Calculated properties

* tetragonal Cs2CdZrO4 [#82]: HSE06 calculated Eg (direct) 4.615 eV
* trigonal Sc2CdGa3 [#156]: r2SCAN near-Fermi-level density of states (DOS, window half-width ≈ 0.2 eV) 0.409 states/eV per atom, directionally averaged bare plasma frequency 3.330 eV, ωp (basal plane) 3.832 eV, Drude ħω_p (c-axis component) 1.976 eV, mean ρ0 × λ over crystal directions 21.31 10⁻¹⁶ Ω m², ab-plane ρ × λ 16.27 10⁻¹⁶ Ω m²
* tetragonal ordered Mg0.8Zn0.2S [#87]: r2SCAN+D3(BJ) average volume per atom 17 Å3/atom
* La2Rh [Fm-3m]: LDA (remark: without LO-TO splitting) maximum zone-center phonon frequency (no LO-TO splitting) 109 cm-1
* cubic SrAlF6 [#225]: OFR2 average volume per atom 18 Å3/atom
* monoclinic Cs2CaCd2Se4 [#12], biaxial ε∥ = -2%, (010) plane: PBEsol calculated Eg 1.4 eV
* tetragonal MgZn4Te4S [#82]: r2SCAN lowest zone-center optical phonon frequency (negative if imaginary) 64.78 cm-1
* SiBr4 [I-42m]: r2SCAN+D3(BJ) lowest zone-center optical phonon frequency (negative if imaginary) 38.98 cm-1
* hexagonal LiSr2AgAs2 [#187]: AM05 (remark: doubtful: the gap is so narrow that the bands may be inverted) electron band mass 0.03 m_0
* InGa4P4Sb [R3m]: r2SCAN0 calculated Eg (direct) 1.375 eV
* hexagonal Au3Ag3Sn2 [#187]: AM05 heat of formation -0.1 eV per atom
* trigonal BeZn5S6 [#156]: PET-MAD-S 1.6 (machine-learned potential) (remark: without LO-TO splitting) maximum zone-center phonon frequency (no LO-TO splitting) 612 cm-1